The band of the Si-O stretch of OH bonded to Si (mixed with the motion of the slab's own bonds; bend of OH bonded to Si; the lower in wavenumber of 2 such; 2 modes per cell) at the reacting site after the step Mg-O-H* + HfCl4 → Mg-O-HfCl3* + HCl (earlier: MgCp2 binds at O-H and loses Cp as CpH, then H2O replaces the grafted group's Cp with OH, releasing CpH) on (101)-oriented alpha-cristobalite SiO2 with 4.9 Q3 Si-OH surface sites per nm² (supercell cross-section 1.6 nm²) was studied in DFT (PBEsol) (remark: not checked against measurements; the product may have lower forms; rough, from few k-points), where its infrared intensity (per cell, summed over both in-plane directions) equals 83 km/mol.